- barium gallium selenide (Ba$_2$GaSe$_4$) (space group P2$_1$/m): r²SCAN+rVV10 Ba-5d N(E$_F$) per eV per Ba atom 0.010, Ga-4s N(E$_F$) per eV per Ga atom 0.005, Ga-4p N(E$_F$) per eV per Ga atom 0.013, Se-4p N(E$_F$) per eV per Se atom 0.11
- Mg-Au-Bi compound Mg$_2$AuBi (space group P4/mmm): DFT (r2SCAN) width of the hyperbolic frequency range 0.00 eV, interband ε$_2$ averaged over 800–2500 nm 37
- neodymium zinc germanide (Nd$_2$Zn$_6$Ge$_3$) (space group P$\bar{6}$2m): DFT (r2SCAN) n(Ge 4p) per atom summed over filled states 3.7, DOS-weighted average of E − E$_F$ over occupied Ge 4p states -3.38 eV
- AuSb2 (space group Cmcm): r²SCAN+rVV10 enthalpy of formation -0.01 eV atom⁻¹ [experiment: AuSb2 (Pa-3): formation enthalpy -19.5 kJ/mol (298 K)]
- ruarsite (RuAsS) (space group P2$_1$/c), 99Ru Mössbauer effect: DFT (r2SCAN) isomer shift at Ru nuclei with respect to a metallic Ru absorber -0.38 mm/s, Ru quadrupole coupling constant -0.67 mm/s, principal component of the electric field gradient at the ruthenium site -8.61 ×10²¹ V/m², Ru-site field-gradient asymmetry parameter 0.10
- Pd-Ag-Au compound PdAg$_6$Au$_2$ (space group C2/m): DFT (r2SCAN) shortest Ag–Ag distance 2.77 angstrom, first-neighbor distance r(Pd–Ag) 2.80 angstrom, first-neighbor distance r(Ag–Au) 2.82 angstrom
- RbMnBr2Cl (space group R-3m): r²SCAN+U+rVV10 effective mass of electrons 3.00 mₑ
- La2Co3RuP4 (space group P-4m2): DFT (r2SCAN) bulk modulus B 155 GPa
- Ca2(SO3)(SO4) (space group P-1): DFT (r2SCAN) volume per atom 13.1 Å³ per atom
- Sr-Al compound Sr$_4$Al$_5$ (space group P6$_3$/mmc): DFT (r2SCAN) bulk resistivity times mean free path along the axis where the product is largest 35.5 ×10⁻¹⁶ Ω m²
- Eu-Ag-Zn compound EuAg$_2$Zn$_3$ (space group P6/mmm): DFT (r2SCAN) Eu-5d N(E$_F$) per eV per Eu atom 0.96, Eu-4f N(E$_F$) per eV per Eu atom 0.77, Ag-4d N(E$_F$) per eV per Ag atom 0.045, Zn-3d N(E$_F$) per eV per Zn atom 0.007
- magnesium nickel carbide (Mg$_2$Ni$_4$C) (space group I4$_1$/amd): DFT (r2SCAN) DOS at E$_F$ 0.53 per eV per atom
- Ti-Ir-Au compound Ti$_3$Ir$_2$Au (space group P4/mmm): DFT (r2SCAN) bulk resistivity times mean free path along the axis where the product is largest 17.7 ×10⁻¹⁶ Ω m², transport spin polarization P$_t$ -2 %
- Nb-Ni-Ru compound NbNiRu$_2$ (space group P4/mmm): DFT (r2SCAN) volume per atom 13.7 Å³ per atom
- Zn-Al compound Zn$_7$Al$_5$ (space group C2/m): DFT (r2SCAN) volume per atom 16.0 Å³ per atom
- C$_{15}$H$_{15}$FN$_2$OS (space group Cc): r²SCAN+rVV10 bandgap pressure coefficient α$_P$ -138 meV/GPa, calculated derivative of the band gap with respect to ln V 1.64 eV, calculated slope of the minimum direct gap vs. ln(V/V$_0$) 1.84 eV, B 11.9 GPa
- K3Gd(C2O4)3·3H2O (space group P-1): r²SCAN+rVV10 mean K Bader volume 19.5 Å^3, mean Gd Bader volume 13.7 Å^3, mean H Bader volume 1.9 Å^3, mean C Bader volume 4.9 Å^3, mean O Bader volume 16.4 Å^3
- Cs2LiBiF6 (space group Fm-3m): DFT (r2SCAN) effective mass of electrons 1.30 mₑ
- scandium telluride (Sc$_5$Te$_6$) (space group C2/m): r²SCAN+rVV10 interband ε$_2$ at 0.5 eV 28, interband ε$_2$ at 0.75 eV 7.0, interband ε$_2$ at 1 eV 3.1, interband ε$_2$ at 1.25 eV 2.2, interband ε$_2$ at 1.5 eV 3.1, interband ε$_2$ at 2 eV 4.4
- scandium rhodium germanide (Sc$_4$Rh$_3$Ge) (space group Pmmm): DFT (r2SCAN) width of the hyperbolic frequency range 0.00 eV, interband ε$_2$ averaged over 800–2500 nm 42
- cobalt scandium tin oxide (Co$_2$ScSnO$_6$) (space group R3): r²SCAN+U principal component of the electric field gradient at the scandium site 1.45 ×10²¹ V/m², Sc-site field-gradient asymmetry parameter 0.00, magnitude of e²qQ/h at the Sc site 7.73 MHz, position of the highest-frequency peak in the scandium NQR spectrum 1.66 MHz, principal component of the electric field gradient at the tin site 4.41 ×10²¹ V/m², Sn-site field-gradient asymmetry parameter 0.00
- MgPdPt2B (space group P4/mmm): DFT (r2SCAN) enthalpy of formation -0.52 eV atom⁻¹
- Rb-Eu-Bi compound RbEuBi (space group P4/nmm): r²SCAN+rVV10 volume per atom 44.8 Å³ per atom
- V3B3C (space group Cmcm): DFT (r2SCAN) mean V Bader volume 8.1 Å^3, mean B Bader volume 8.2 Å^3, mean C Bader volume 10.7 Å^3